Simulation summary

HSE06+D3(BJ) predicts that a sheet of Al3B5N5P3 (No. 8) (2-layer-thick film) (remark: doubtful) has an ionization energy of 5.29 eV.
PBEsol predicts that Pd_Zn in chalcopyrite zinc germanium arsenide (12.5% Pd doping) has a computed gap between filled and empty levels of 0.000 eV.
r2SCAN predicts that As_O (site 1 of 3) in brownmillerite-type dicalcium aluminate (5% As doping) has a net spin moment of the cell of 1 μB and a largest spin moment on one atom of 0.407 μB.
r2SCAN gives the (100) surface of TiVAl2 (I4/mmm) (7.7 Å film) a surface energy of 1.91 J/m2.
PBEsol gives the (1 0 0) surface of zinc diphosphide (No. 33) (film thickness 9.2 Å) an ionization energy of 5.01 eV.
r2SCAN predicts that Li_Hg (site 2 of 2) in Hg2SnSiAs4 (No. 82) (site fraction 1/8) has a substitution energy of -0.81 eV.
LDA gives the (11-20) surface of Zr2O (No. 164) (film thickness 4.9 Å) a density of states within about 0.2 eV of the Fermi level of 0.770 states/eV per atom.
MACE-MPA-0 (machine-learned potential) gives the (0 0 1) surface of HfZrN2 (No. 59) (film thickness 16.3 Å) a surface energy of 1.98 J/m2.
HSE06 predicts that neutral C_i in LaScNi10 (No. 47) (24-atom supercell, elemental reference states) (remark: doubtful: it includes the strain energy of another functional's geometry) has a formation energy of 1.81 eV.
vdW-DF-C09 predicts that TaNbWMo (P4mm) has a computed band gap of 0.00 eV.
HSE06 predicts that the (100) surface of CdHg2S3 (Imm2) (10.4 Å film) has a surface energy of 0.27 J/m2.
rVV10 predicts that As_Se (site 2 of 4) in Ta3RuSe8 (No. 8) (site fraction 1/16) (remark: doubtful: it relaxed to a cell whose proportions differ from the given one's by over 8%) has a substitution energy of 1.43 eV.
vdW-DF-cx gives CoPdGe2Si2 (No. 160) (remark: doubtful: it includes the strain energy of another functional's geometry) a formation energy of -0.19 eV/atom.
r2SCAN+D3(BJ) gives HfVBr6 (No. 162) a lattice constant a of 6.618 Å and a lattice constant c of 6.356 Å.
HSE06 predicts that a (110) film of WMoPt4 (thickness ≈ 8 Å, Ti substituted for the outermost Mo) has a density of states within about 0.2 eV of the Fermi level of 0.552 states/eV per atom.
Experiment gives Al0.40Ga0.60As (alloy, F-43m) a band gap of 1.92 eV (film, 296 K, band-edge photoluminescence peak energy, composition by AES). TASK gives Si_As (site 1 of 5) in Ga3Al2As5 (No. 8) (site fraction 1/15) a computed widest gap near the Fermi level of 1.537 eV and a computed gap between filled and empty levels of 0.000 eV.